SrMo2Si2C (space group P4/mmm, #123); HSE06; wavenumber of the lowest-lying optical phonon at the Brillouin zone centre (negative if imaginary) 141.4 cm^-1
Ta3Mn3Ir3Al2Tl (space group Imm2, #44); PBEsol; atomic volume 14.4 A^3/atom